CuEr₂Ge₄O₁₂ (P1̄, triclinic)
functional: r2SCAN meta-GGA
remark: 4f moments left out; the magnetic order is undecided
maximum magnetic moment on an individual atom: 0.71 Bohr magnetons
magnetic polarization J: 0.00 T
energy gain of the FM state over the most stable alternative spin configuration: 0.0 meV per magnetic atom